Calculated properties

[hybrid DFT (HSE06)] V_W in free-standing monolayer 2H-WTe2: maximum stable charge state = 1 e, most negative stable charge state = -1 e
[B2GP-PLYP-D3(BJ)//ωB97X-D3(BJ)] gas-phase ion-pair formation e⁻ + RhMe(CO)4 → Rh(CO)4⁺ + CH3⁻ + e⁻ (remark: not checked against measurements): thermochemical reaction threshold ΔE(0 K) = 8.90 eV
[transition-state theory on r2SCAN+rVV10] amorphous SiN:H containing 20 at.% hydrogen (modeled as Si44N62H26), reaction Si-H + NH3 → Si-NH2 + H2 of one molecule with one Si-H bond, at one 1.48 Å bond selected for a low transition-state energy, attacked Si coordinated by H (1.48 Å) and three N (1.78, 1.81 and 1.82 Å), leaving H by 1 Si (remark: not checked against measurements; the glass is a bond-switching model; no tunnelling or back reaction): base-10 logarithm of the ZPE-inclusive rate prefactor in s⁻¹ at 900 °C = 11.9
[HISS] wurtzite AlN (P63mc), interstitial H, net spin 0 μB at charge +1 and 1 μB at charge 0, in a metastable form at charge +1 (remark: one charge is never the lowest (negative U); such values missed their lab check): vertical absorption energy for exciting an electron from the defect at charge 0 to the conduction band = 6.11 eV, vertical luminescence energy for valence-band hole capture, initial defect charge 0 = 0.51 eV